- wurtzite AlN with 8.33% Sc on the cation sublattice, (0001) film, +1% biaxial strain, one Al₄₄Sc₄N₄₈ SQS: r2SCAN+rVV10 (remark: not checked against measurements) static permittivity perpendicular to c (at fixed strain) 8.34, static permittivity along c (at fixed strain) 10.29
- (Be, Ti)-codoped w-GaN with Be on 8.33% and Ti on 8.33% of cation sites, stress-free, Ga₄₀Be₄Ti₄N₄₈ SQS supercell, one configuration: DFT-LDA (remark: not checked against measurements) static permittivity perpendicular to c (at fixed strain) 10.65, static permittivity along c (at fixed strain) 12.50
- wurtzite GaN with 8.33% In on the cation sublattice, stress-free, Ga₄₄In₄N₄₈ SQS supercell, one configuration: r2SCAN+rVV10 (remark: not checked against measurements) static permittivity perpendicular to c (at fixed strain) 9.82, static permittivity along c (at fixed strain) 10.87
- wurtzite ZnO with 41.7% Ca on the cation sublattice, stress-free, Zn₂₈Ca₂₀O₄₈ SQS supercell, one configuration: HSE06 hybrid DFT (remark: not checked against measurements) static permittivity perpendicular to c (at fixed strain) 8.20, static permittivity along c (at fixed strain) 10.60
- wurtzite Al0.75Sc0.25N with C on 2.08% of the anion sites and O on 2.08% of the anion sites, stress-free, one quasi-random Al36Sc12CN46O cell: DFT-LDA static permittivity perpendicular to c (at fixed strain) 9.42, static permittivity along c (at fixed strain) 13.59
- Sc-doped wurtzite GaN with Sc on 25% of cation sites, filling adjacent (0001) planes one after another, fully relaxed Ga₃₆Sc₁₂N₄₈ supercell: HSE06 hybrid DFT (remark: not checked against measurements) static permittivity perpendicular to c (at fixed strain) 10.36, static permittivity along c (at fixed strain) 11.07
- Sc-substituted wurtzite AlN (16.7% of all cation sites) with substitution limited to every second c-plane cation layer, fully relaxed Al₄₀Sc₈N₄₈ supercell: DFT-LDA static permittivity perpendicular to c (at fixed strain) 9.03, static permittivity along c (at fixed strain) 10.98
- (Mg, Si)-codoped w-Al₀.₇₅Sc₀.₂₅N with Mg on 8.33% and Si on 8.33% of cation sites, stress-free, Al₂₈Sc₁₂Si₄Mg₄N₄₈ SQS supercell, one configuration: DFT-LDA static permittivity perpendicular to c (at fixed strain) 9.60, static permittivity along c (at fixed strain) 13.26